We ran rVV10 on Hf$_{3}$S$_{3}$Se$_{2}$Te [P3m1] and found that its lowest optical phonon at the zone centre (negative if imaginary) is 18.06 cm⁻¹.

When B1 BaO (+0.8% uniaxial strain along [001]) is calculated with DFT (PBEsol), the lowest optical phonon at the zone centre (negative if imaginary) is 37.38 cm⁻¹.

We ran HSE06 hybrid DFT on KHSe [R3m] and found that its lowest optical phonon at the zone centre (negative if imaginary) is 80.78 cm⁻¹.

When HfOSn [P3m1] is calculated with DFT-LDA, the lowest optical phonon at the zone centre (negative if imaginary) is 63.70 cm⁻¹.

We ran SevenNet-0 (machine-learned potential) on Y2Rh [R-3m] (on the lattice of La2Rh) and found that its lowest optical phonon at the zone centre (negative if imaginary) is 105.3 cm⁻¹.

We ran r2SCAN meta-GGA on C$_{4}$CrNb$_{3}$ [Pm$\bar{3}$m] (+2% biaxial strain in the (001) plane, other dimensions held) and found that its lowest optical phonon at the zone centre (negative if imaginary) is 175.4 cm⁻¹.

We ran B3LYP on Al$_{2}$As$_{2}$Cs$_{2}$S [C2/m] (at 2 GPa) and found that its lowest optical phonon at the zone centre (negative if imaginary) is 51.26 cm⁻¹.

We ran SevenNet-l3i5 (machine-learned potential) on Ga$_{2}$InN$_{3}$ [P3m1] and found that its lowest optical phonon at the zone centre (negative if imaginary) is 54.70 cm⁻¹.

When Al$_{2}$As$_{2}$GaSb [Cm] is calculated with DFT (PBEsol), the lowest optical phonon at the zone centre (negative if imaginary) is 66.48 cm⁻¹.

We ran MACE-MPA-0 (machine-learned potential) on C$_{4}$SiTaTi$_{2}$ [P3m1] (-1.6% uniaxial strain along [0001]) and found that its lowest optical phonon at the zone centre (negative if imaginary) is 75.59 cm⁻¹.

When InNaO$_{4}$Sn [I$\bar{4}$] is calculated with r2SCAN meta-GGA, the lowest optical phonon at the zone centre (negative if imaginary) is 133.3 cm⁻¹, the mean electronic relative permittivity is 3.075, the long-wavelength refractive index (mean over directions) is 1.754 and the birefringence (extraordinary less ordinary index) is 0.064.

We ran HSE06 hybrid DFT on Pb4SbBiO [I4mm] and found that its lowest optical phonon at the zone centre (negative if imaginary) is -27.93 cm⁻¹.

When Al3As2Sb [P3m1] is calculated with PET-OMat-S (machine-learned potential), the lowest optical phonon at the zone centre (negative if imaginary) is 51.70 cm⁻¹, the mean lattice thermal conductivity at 300 K is 31.04 W/(m K), the lattice thermal conductivity across the c axis at 300 K is 35.66 W/(m K), the lattice thermal conductivity along the c axis at 300 K is 21.79 W/(m K) and the mean lattice thermal conductivity at 300 K with a single isotope of each element is 31.36 W/(m K).

When LaO$_{4}$Ta [Cmc2$_{1}$] (-3% biaxial strain in the (100) plane) is calculated with HSE06 hybrid DFT, the lowest optical phonon at the zone centre (negative if imaginary) is 17.22 cm⁻¹.

When Al5NP4 [Imm2] is calculated with GFN1-xTB (tight binding), the lowest optical phonon at the zone centre (negative if imaginary) is 93.49 cm⁻¹.

We ran DFT-LDA on AgCa$_{2}$Ga [Fm$\bar{3}$m] and found that its lowest optical phonon at the zone centre (negative if imaginary) is 77.96 cm⁻¹.